Calculated properties

We ran AM05 on rhombohedral HgS (R3m, no. 160) and found that its formation energy is -0.14 eV/atom. In the lab, HgS (P3121) shows a formation enthalpy of -58.2 kJ/mol (298 K, red form). When rhombohedral Zn3Al4Ga (R-3m, no. 166) (applied [1-100]–[11-20] shear of +2.4%) is calculated with DFT (r2SCAN), the DOS within ~0.2 eV of EF is 0.328 states/eV per atom, the strain energy Es is 0.551 meV per atom and the tangential stress is 0.511 GPa. We ran DFT-PBEsol on Ag2B (P63/mmc) and found that its formation energy is 0.70 eV/atom. We ran LMBJ on monoclinic PbGe2Cl6 (C2/m, no. 12) and found that its calculated lowest direct bandgap is 3.945 eV. We ran DFT-PBEsol on a 2D sheet of TiSn3Se8 (fixed ZrSn3Se8 cell) and found that its average distance from each atom to its closest neighbor is 2.651 angstrom, its vertical height h between the lowest and highest atoms is 3.174 angstrom and its ⟨dNN⟩ (Ti site, 6-fold coordination) is 2.587 angstrom. We ran DFT (r2SCAN) on triclinic LiBaBiICl5 (P1, no. 1) and found that its calculated lowest direct bandgap is 3.892 eV. When hexagonal NbS2 (P6_3/mmc, no. 194) (P63/mmc starting geometry) is calculated with GFN1-xTB (tight binding) (remark: doubtful: it relaxed to a cell whose proportions differ from the given one's by over 8%), the V/N is 15.4 Å³/atom. We ran DFT-PBEsol on orthorhombic SrCo2Ga2 (Fddd, no. 70) and found that its bulk modulus is 82 GPa. When trigonal GeBr2 (P-3m1, no. 164) is calculated with DFT (LDA), the isotropic shear modulus μ (Hill approximation) is 11.46 GPa, the polycrystalline Young's modulus (Hill) is 29.32 GPa, the C11 is 51.21 GPa, the C12 is 15.73 GPa and the C13 is 12.38 GPa. We ran MACE-MPA-0 (machine-learned potential) on triclinic PdPtNi2Si4 (P1, no. 1) (P1 atomic arrangement with 67% mixed pairs) and found that its isotropic shear modulus μ (Hill approximation) is 69.99 GPa, its polycrystalline Young's modulus (Hill) is 184.1 GPa, its ω_max(Γ) of the simulation cell is 372.1 cm⁻¹, its relative energy E_rel (reference: Pm ordering) is -1.936 meV per atom, its Poisson's ratio (Hill) is 0.315 and its aggregate compressional wave velocity VP is 5.645 km s⁻¹. When Ga2O3 (C2/m) is calculated with DFT (r2SCAN) (remark: doubtful), the harmonic average of the effective mass of holes over crystal directions is 2.144 mₑ. We ran DFT (r2SCAN) on Fe6SiN2 (P-31m) (at 15 GPa) and found that its DOS within ~0.2 eV of EF is 0.661 states/eV per atom, its spin polarization near the Fermi level is -24.75 % and its maximum atom-resolved spin moment is 1.972 μ_B.